DFT results

We ran r2SCAN on HSE06 geometries on Ti on Hf's site next to interstitial H in HfSiO4 (I41/amd) (charge 0, spin 1/2, about C1 symmetry, nucleus: O with 1 Si at 1.61 Å, 1 Ti at 2.09 Å and 1 Hf at 2.21 Å, 2.09 Å from the atom with the most spin) (remark: in a test radical the isotropic part was over 25% off the all-electron value) and found that its ¹⁷O Fermi contact term is 1.86 MHz and its uniaxial hyperfine constant b of the oxygen-17 nucleus (A∥ = a + 2b) is -2.29 MHz. We ran r2SCAN+rVV10 on the reaction Al-O + HCl → Al-Cl + H-O of one molecule with one Al-O bond in non-crystalline LaAlO3 (at one 1.73 Å bond picked as typical, with the attacked Al bonded to 4 O, and the leaving O to 2 Al and 2 La at angles of 84°, 118° and 131° to the bond) (remark: a learned potential made the glass; other bonds change too; the molecule falls apart with no barrier; the attacked bond doesn't fully break; includes a lasting rearrangement of the glass) and found that its ZPE(products) − ZPE(free reactant molecule) − ZPE(empty glass) is 0.15 eV. We ran ωB97M-V//r2SCAN+rVV10 on the reaction O-H* + O-GaEt2* → (O)2GaEt* + C2H6 (later ligand exchange; following O-H* + GaEt3 → O-GaEt2* + C2H6; the grafted Ga is bonded to two O of the surface) on amorphous InGaZnO4 surface bearing 6.9 OH groups per nm² (1.16 nm² cell) (remark: not checked against measurements; one patch of a glass that a learned potential made) and found that its energy of reaction to the separated products is 0.15 eV and its energy of reaction to the adsorbed products (desorption not included) is 0.94 eV. We ran HSE06 on a platinum atom occupying a zinc lattice site (Pt_{Zn}) in cubic MgZn7Se8 (#216) (an ordered alloy, on the 4b site with 4 Se neighbours at a mean 2.47 Å) (remark: spin-orbit coupling matters here, and is left out; less sure for a partly filled d or f shell; the host's gap may be too narrow) and found that its donor level (+/0) above Ev is 0.66 eV, its donor level (+/0) below Ec is 1.84 eV, its acceptor level (0/-) above Ev is 1.63 eV and its acceptor level (0/-) below Ec is 0.86 eV.